Computed values

With r2SCAN, we obtain for Y4TeSe3 (P63/mmc) a shear modulus of 36 GPa and a Young's modulus of 93 GPa. Calculations on TiFe14Ga (Cmmm) with r2SCAN yield a shear modulus of 74 GPa and a Young's modulus of 193 GPa. Calculations on Zn7Ni8CoO16 (R-3m) with r²SCAN+U yield a shear modulus of 86 GPa and a Young's modulus of 227 GPa. Calculations on NaSrZrSbO6 (F-43m) with r2SCAN yield a shear modulus of 103 GPa and a Young's modulus of 257 GPa. Calculations on ThCu2As2 (Pnma) with r2SCAN yield a shear modulus of 51 GPa and a Young's modulus of 132 GPa. With r2SCAN, we obtain for Pr2(CN2)3 (C2/m) a shear modulus of 34 GPa and a Young's modulus of 91 GPa. Calculations on Cu2GeTe2S (Cc) with r²SCAN+rVV10 yield a shear modulus of 26 GPa and a Young's modulus of 68 GPa. With r2SCAN, we obtain for LiV2N3 (Cmcm) a shear modulus of 73 GPa and a Young's modulus of 181 GPa. Calculations on monoclinic Pt3Si with r2SCAN yield a shear modulus of 63 GPa and a Young's modulus of 173 GPa. With r²SCAN+U, we obtain for CaMnTi2O6 (R3) a shear modulus of 68 GPa and a Young's modulus of 179 GPa. With LDA, we obtain for Y4ZrN5 (I4/m) a shear modulus of 146 GPa and a Young's modulus of 354 GPa. With r2SCAN, we obtain for V4CrRu (Cmmm) a shear modulus of 109 GPa and a Young's modulus of 284 GPa. With r2SCAN, we obtain for Mg16Co15PdGe16 (I-42m) a shear modulus of 46 GPa and a Young's modulus of 116 GPa. Calculations on Sc4Sb3S (R-3m) with r²SCAN+rVV10 yield a shear modulus of 47 GPa and a Young's modulus of 118 GPa. Calculations on Cr3B4 (Immm) with r2SCAN yield a shear modulus of 195 GPa and a Young's modulus of 449 GPa. Calculations on Zn2AlO2N (Pca21) with r²SCAN+rVV10 yield a shear modulus of 65 GPa and a Young's modulus of 174 GPa. With r2SCAN, we obtain for Sc2NiSi3 (P21/m) a shear modulus of 64 GPa and a Young's modulus of 164 GPa. With r2SCAN, we obtain for Ca2Au3Ga5 (Ibam) a shear modulus of 24 GPa and a Young's modulus of 66 GPa. With r2SCAN, we obtain for Ni7GeSi16 (Fm-3m) a shear modulus of 36 GPa and a Young's modulus of 100 GPa. With r²SCAN+rVV10, we obtain for PbGeTeO6 (P312) a shear modulus of 54 GPa and a Young's modulus of 142 GPa. Calculations on hexagonal strontium monoaluminate (P63) with r2SCAN yield a shear modulus of 46 GPa and a Young's modulus of 118 GPa. Calculations on Ba3Ag4Bi4 (Immm) with r²SCAN+rVV10 yield a shear modulus of 27 GPa and a Young's modulus of 69 GPa. With r2SCAN, we obtain for SrRh6Si3As (P-6m2) a shear modulus of 86 GPa and a Young's modulus of 225 GPa. Calculations on Tm2AlSi2 (Immm) with r2SCAN yield a shear modulus of 66 GPa and a Young's modulus of 162 GPa. With r²SCAN+rVV10, we obtain for Cd2TeSe (R3m) a shear modulus of 14 GPa and a Young's modulus of 38 GPa. Calculations on Sr2Nb5O9 (P4/mmm) with r2SCAN yield a shear modulus of 109 GPa and a Young's modulus of 276 GPa. With r²SCAN+rVV10, we obtain for ZnGaSnSb3 (Cm) a shear modulus of 29 GPa and a Young's modulus of 74 GPa. Calculations on ZrIn3 (I4/mmm) with r2SCAN yield a shear modulus of 55 GPa and a Young's modulus of 135 GPa. Calculations on Co3Si (P63/mmc) with r2SCAN yield a shear modulus of 78 GPa and a Young's modulus of 209 GPa. With r2SCAN, we obtain for La3PdCu3 (Cmcm) a shear modulus of 14 GPa and a Young's modulus of 40 GPa. Calculations on Gd3As2Te (P-3m1) with r²SCAN+rVV10 yield a shear modulus of 49 GPa and a Young's modulus of 121 GPa. With r2SCAN, we obtain for Ni3Pt4 (R3) a shear modulus of 67 GPa and a Young's modulus of 182 GPa.